Calculated properties

Task: estimate the optB88-vdW//rev-vdW-DF2 result for COOH on Mo(110) with 3.6 preadsorbed PF3 per nm² (1.12 nm² surface supercell) (remark: the same calculation in rev-vdW-DF2 missed its lab check on clean surfaces).
Answer: formation energy (against H2O(g), CH4(g) and H2(g)) 0.28 eV and change in adsorption energy from the clean surface (positive if weaker) -0.23 eV

Q: What does RPBE//rev-vdW-DF2 give for Al(CH3) adsorbed on Al/Rh-terminated RhAl(110) precovered with 5.9 Al(CH3) per nm² (1.01 nm² cell) (remark: the same calculation in rev-vdW-DF2 missed its lab check on clean surfaces)?
A: The formation energy (against Al(s), CH4(g) and H2(g)) is 0.78 eV and the change in adsorption energy from the clean surface (positive if weaker) is 1.42 eV.

Q: What does HISS give for a Mo vacancy near the interface of amorphous SiO2 on monolayer MoS2 (3.1 Å into the monolayer MoS2 from interface 1, at a site bonded to 6 S, Fermi level at the VBM of monolayer MoS2, against bcc Mo) (remark: one site in one model; includes a wider rearrangement of the stack; the carrier is trapped on other atoms nearby; not converged with the cell's size; a hybrid's energy for a metal is a doubtful reference; not checked against measurements)?
A: The formation energy (charge -3) is 12.87 eV.

Q: What does RPBE//rev-vdW-DF2 give for cyclo[CCH2CHCHCCH2CHCH](ads) on Rh(100) (remark: the same calculation in rev-vdW-DF2 missed its lab check)?
A: The formation energy (against CH4(g) and H2(g)) is 9.72 eV.